DFT results

We ran r2SCAN+rVV10 on the reaction Mo(cht)(CO)3 → Mo(cht)(CO)2* + CO* (Mo(cht)(CO)3 = tricarbonyl(cycloheptatriene)molybdenum) at a full inhibitor layer of 3-hexyne (bound by hexyne → C6H9* + ½ H2; 3.4 per nm²) on W(110) (clean surface) (lateral cell area: 1.48 nm²) (remark: an unconfirmed saddle) and found that its length of the reacting Mo–C bond in the transition-state structure is 3.19 Å and its length of the reacting C–W bond in the transition-state structure is 6.26 Å.
When the reaction MoCp2H2 → MoH2(C5H5)* + C5H5* (MoCp2H2 = bis(cyclopentadienyl)dihydridomolybdenum) at a full inhibitor layer of bis(dimethylamino)dimethylsilane (bound by SiMe2(NMe2)2 → SiC4H12N* + C2H6N*; 1.1 per nm²), less one molecule per cell, on clean TiN(100) surface (lateral cell area: 1.78 nm²) is calculated with r2SCAN+rVV10 (remark: a spectator ligand has slipped on or left its metal; an unconfirmed saddle; its electronic state is in doubt), the d(Mo–C)_TS, shortest of 5 reacting pairs is 2.26 Å, the r_TS(Mo–C), longest of 5 reacting contacts is 3.78 Å, the length of the reacting Mo–N bond in the transition-state structure is 2.03 Å and the length of the reacting C–Ti bond in the transition-state structure is 4.74 Å.